[hybrid DFT (HSE06)] BaPb3O4 [P-62c]: calculated band gap = 3.0 eV
[hybrid DFT (HSE06)] corundum-type dithallium trioxide: calculated band gap = 0.0 eV; vs experiment: Tl2O3 (Ia-3): band gap = 1.4 eV (degenerate n-type)
[DFT (r2SCAN)] MgCr2V2S8 [Imm2]: calculated band gap = 0.5 eV
[hybrid DFT (HSE06)] CaGd2O4 [Fd-3m]: calculated band gap = 5.4 eV
[hybrid DFT (HSE06)] CuNi2Mn3(PO4)6 [R3]: calculated band gap = 1.1 eV
[DFT (r2SCAN)] Ta2Pd [Fmmm]: calculated band gap = 0.0 eV
[hybrid DFT (HSE06)] ordered BaHf0.75Ti0.25O3 [P4/mmm]: calculated band gap = 3.4 eV
[hybrid DFT (HSE06)] LiMnCl3 [R-3]: calculated band gap = 5.2 eV
[hybrid DFT (HSE06)] CuCdAlTe3 [Cc]: calculated band gap = 1.7 eV
[DFT (r2SCAN)] Mn2Pd3 [I4/mmm]: calculated band gap = 0.0 eV
[hybrid DFT (HSE06)] maleevite (BaSi2B2O8): calculated band gap = 7.5 eV
[DFT (r2SCAN)] FeCo6 [R-3]: calculated band gap = 0.0 eV